PBEsol run on Ti2Co3Ni (space group R-3m, No. 166), Ta atom occupying a Ti lattice site (Ta_Ti), 1 in 8 finished: density of states within about 0.4 eV of the Fermi level = 1.361 states/eV per atom, spin polarisation near the Fermi level = -12.35 %, net spin moment of the cell = 4.793 μB, largest spin moment on one atom = 0.447 μB
PBEsol run on Sb4In2SeS7Cl2 (space group P1) finished: density = 5.105 g/cm³, mean distance to the nearest neighbour = 2.665 Å, lattice constant a = 6.434 Å, lattice constant b = 7.708 Å, lattice constant c = 8.222 Å, mean distance from Se to its 3 nearest neighbours = 2.744 Å
rev-vdW-DF2 run on SnGeSe3 (space group P-31m, No. 162), Sb atom occupying a Sn lattice site (Sb_Sn), 1 in 6 finished: density of states within about 0.4 eV of the Fermi level = 0.319 states/eV per atom
LDA run on HfNb2Te6 (space group C2/m) finished: computed band gap = 0.00 eV
TASK run on ScHf2Co4Si4 (space group C2/m) finished: density of states within about 0.4 eV of the Fermi level = 0.560 states/eV per atom
PET-OMat-S (machine-learned potential) run on YbPtBi (space group F-43m, No. 216), Pd atom occupying a Pt lattice site (Pd_Pt), 1 in 16 finished: substitution energy = 0.35 eV
HSE06 run on Ga5PAs2Sb2(010) slab (space group Cm, No. 8), 6.1 Å film finished: computed band gap = 0.75 eV
r²SCAN run on NbMn2 (space group P63/mmc) finished: density of states within about 0.4 eV of the Fermi level = 1.339 states/eV per atom
LDA run on RhPtNi2Ge2 (space group P4mm, No. 99) finished: density of states within about 0.4 eV of the Fermi level = 0.522 states/eV per atom
r²SCAN run on LiMnIrO6(11-20) slab (space group P312, No. 149), 10.0 Å film finished: mean distance to the nearest neighbour = 1.807 Å, distance between the film's outermost nuclei = 10.25 Å, shortest distance between two atoms = 1.587 Å
HSE06 run on InGa3N3As(010) slab (space group Cm, No. 8), 8.7 Å film finished: computed band gap = 1.07 eV
r²SCAN run on In2GeS (space group I-42d) finished: computed smallest direct gap = 0.332 eV
HSE06 run on GeSi2 (space group I41/amd), (110) surface, 5.5 Å film, hydrogen-capped (remark: doubtful: the cells may differ in a second way, such as a distortion that only some of them made, so their differences needn't come from the stated change) finished: computed smallest direct gap = 2.640 eV
PET-OMat-S (machine-learned potential) run on RuPdGa2 (space group Fm-3m, No. 225) finished: lowest optical phonon at the zone centre (negative if imaginary) = 146.9 cm⁻¹
HSE06 run on SrSn2As2(11-20) slab (space group R-3m, No. 166), 6.3 Å film (remark: doubtful: it includes the strain energy of another functional's geometry) finished: surface energy = 0.50 J/m2
HSE06 run on Cd3Zn2SeTe4(100) slab (space group I-4m2, No. 119), 6.6 Å film finished: electron affinity = 3.69 eV
optB88-vdW run on SrNb6Sn6 (space group P6/mmm), neutral Sr-on-Sn antisite (site 3 of 3), 26-atom cell, from the pure elements (remark: doubtful: it includes the strain energy of another functional's geometry) finished: formation energy = 0.65 eV
SevenNet-l3i5+D3(BJ) (machine-learned potential) run on HfTi3Zn4 (space group P4/mmm, No. 123), neutral Hf antisite on the Ti site (Hf_Ti) (site 1 of 2), 32-atom cell, from the pure elements finished: formation energy = 0.10 eV
r²SCAN run on Mn2CoAl (space group F-43m, No. 216), Li atom occupying a Co lattice site (Li_Co), 1 in 8 finished: computed gap between filled and empty levels = 0.000 eV
PBE0 run on Ba6Mn6Zn6Se17S (space group Cm, No. 8) (remark: not the ground state) finished: computed widest gap near the Fermi level = 2.790 eV, computed gap between filled and empty levels = 2.790 eV, largest spin moment on one atom = 4.673 μB
PBEsol run on HfNb2Al4 (space group I4/mmm, No. 139) finished: volume = 17.2 Å³/atom
HSE06 run on hexagonal hafnium diboride(10-11) slab, 10.6 Å film finished: work function = 4.30 eV; vs lab value: HfB2 (P6/mmm): work function 3.6 eV (298 K)
r²SCAN run on Pd8Ag (space group I4/mmm), (110) surface, 11.7 Å film finished: surface energy = 1.73 J/m2
r²SCAN+rVV10 run on HfCoNiSi3 (space group R3m, No. 160) finished: density of states within about 0.4 eV of the Fermi level = 0.348 states/eV per atom
r²SCAN run on Sc4Te4Se (space group C2/m, No. 12), P atom occupying a Te lattice site (P_Te) (5-fold site), 1 in 12 finished: density of states within about 0.4 eV of the Fermi level = 0.436 states/eV per atom
r²SCAN run on Ta2WV3C6 (space group C2/m), neutral V vacancy (site 1 of 2), 24-atom cell finished: density of states within about 0.4 eV of the Fermi level = 0.425 states/eV per atom
r²SCAN run on Ge3Se2Te (space group P3m1, No. 156), S atom occupying a Se lattice site (S_Se) (site 2 of 2), 1 in 8 (remark: doubtful: it includes the strain energy of another functional's geometry) finished: substitution energy = 0.03 eV
OFR2 run on Mg2CdHgSe4 (space group Cm, No. 8) finished: hole mass (harmonic mean over directions) = 0.325 m_e
MS-B86bl run on Ag2Pt2AlGa (space group Pm, No. 6) (remark: doubtful: it includes the strain energy of another functional's geometry) finished: formation energy = -0.44 eV/atom
N12-SX run on BaWO4 (space group C2/c), Zn substituting for W, 1 in 4 finished: computed gap between filled and empty levels = 2.777 eV, net spin moment of the cell = 4 μB, largest spin moment on one atom = 0.760 μB
rev-vdW-DF2 run on Sn2PtSe2S4 (space group Cm, No. 8) finished: formation energy = -0.46 eV/atom
TM run on Ca3Mg3In2(10-10) slab (space group P-62m, No. 189), 6.9 Å film (remark: doubtful: it includes the strain energy of another functional's geometry) finished: surface energy = 0.93 J/m2